First-principles data

When Cd3O2Cl2 (P21/c) is calculated with r2SCAN+rVV10, the ΔH<sub>f</sub> is -1.36 eV/atom. We ran HSE06 hybrid DFT on orthorhombic calcium metatantalate and found that its ΔH<sub>f</sub> is -3.12 eV/atom. We ran r2SCAN+rVV10 on Ni2 Se3 Ta1 (P2<sub>1</sub>/m, no. 11) and found that its ΔH<sub>f</sub> is -0.60 eV/atom. When Au2 Ba1 O8 Sr4 (I4/mmm, no. 139) is calculated with r2SCAN meta-GGA, the ΔH<sub>f</sub> is -2.19 eV/atom. When La1 Pt3 Se4 (Pm-3n, no. 223) is calculated with r2SCAN meta-GGA, the ΔH<sub>f</sub> is -0.91 eV/atom. We ran r2SCAN meta-GGA on Zr4AsTe5 (R-3m) and found that its ΔH<sub>f</sub> is -1.05 eV/atom. We ran HSE06 hybrid DFT on As1 Cu3 S3 Se1 (Cm, no. 8) and found that its ΔH<sub>f</sub> is -0.28 eV/atom. When Hg3 Zr1 (Pm-3m, no. 221) is calculated with DFT (PBEsol), the ΔH<sub>f</sub> is -0.20 eV/atom. We ran r2SCAN meta-GGA on Ba24Sr11YbO36 (Pmm2) and found that its ΔH<sub>f</sub> is -2.81 eV/atom. We ran r2SCAN meta-GGA on N4 Ti5 (P-3m1, no. 164) and found that its ΔH<sub>f</sub> is -1.79 eV/atom. When VTe (P4/nmm) is calculated with r2SCAN+rVV10, the ΔH<sub>f</sub> is -0.33 eV/atom. We ran r2SCAN meta-GGA on As2 K2 P1 Pt4 (I-4m2, no. 119) and found that its ΔH<sub>f</sub> is -0.48 eV/atom. We ran r2SCAN+rVV10 on Ga3 Ir1 N20 O56 (P1, no. 1) and found that its ΔH<sub>f</sub> is -0.40 eV/atom. We ran HSE06+D3 on Ge1 In1 Te3 (R-3, no. 148) and found that its ΔH<sub>f</sub> is -0.24 eV/atom. We ran DFT (PBEsol) on B2 Lu1 Ru3 (P6/mmm, no. 191) and found that its ΔH<sub>f</sub> is -0.47 eV/atom. We ran r2SCAN+rVV10 on V4SiSe4S4 (F-43m) (no spin) and found that its ΔH<sub>f</sub> is -0.85 eV/atom. When Cd1 Pt5 (Cmmm, no. 65) is calculated with r2SCAN+rVV10, the ΔH<sub>f</sub> is -0.17 eV/atom. We ran r2SCAN meta-GGA on P2 Si1 Sr1 (C2/c, no. 15) and found that its ΔH<sub>f</sub> is -0.84 eV/atom. We ran r2SCAN+rVV10 on Ag1 Cd1 In1 Se3 (Cc, no. 9) and found that its ΔH<sub>f</sub> is -0.56 eV/atom. We ran r2SCAN meta-GGA on HoNbB4 (P6/mmm) and found that its ΔH<sub>f</sub> is -0.83 eV/atom. When Rh1 Si1 Y1 (Pnma, no. 62) is calculated with r2SCAN meta-GGA, the ΔH<sub>f</sub> is -1.11 eV/atom. When Li1 Mg1 Se3 Tl1 (Cm, no. 8) is calculated with r2SCAN+rVV10, the ΔH<sub>f</sub> is -0.95 eV/atom. We ran r2SCAN meta-GGA on ordered Sc<sub>2</sub>Se<sub>2.5</sub>S<sub>0.5</sub> (C2/m, no. 12) and found that its ΔH<sub>f</sub> is -1.92 eV/atom. When Ge4 P15 Sb1 Si4 Zn8 (P1, no. 1) is calculated with r2SCANh, the ΔH<sub>f</sub> is -0.32 eV/atom. When LaRhI (P-3m1) is calculated with r2SCAN+rVV10, the ΔH<sub>f</sub> is -1.21 eV/atom. We ran HSE06 hybrid DFT on barium bismuth tantalate (Fmm2, no. 42) and found that its ΔH<sub>f</sub> is -2.40 eV/atom. We ran r2SCAN meta-GGA on Ta1 V1 W1 (P4/nmm, no. 129) and found that its ΔH<sub>f</sub> is -0.03 eV/atom. When Ir1 Mg2 Ni1 O6 (P2<sub>1</sub>/c, no. 14) is calculated with r2SCAN meta-GGA, the ΔH<sub>f</sub> is -1.70 eV/atom. When B2 YTl (NM calculation) is calculated with r2SCAN meta-GGA, the ΔH<sub>f</sub> is -0.46 eV/atom. When F1 O3 Se1 Tb1 (P2<sub>1</sub>/m, no. 11) is calculated with r2SCAN meta-GGA, the ΔH<sub>f</sub> is -2.58 eV/atom. When Na4CoO3 (Cc) is calculated with r2SCAN+rVV10, the ΔH<sub>f</sub> is -1.40 eV/atom. We ran r2SCAN+rVV10 on Ba2 Cu1 O3 (Immm, no. 71) and found that its ΔH<sub>f</sub> is -2.25 eV/atom.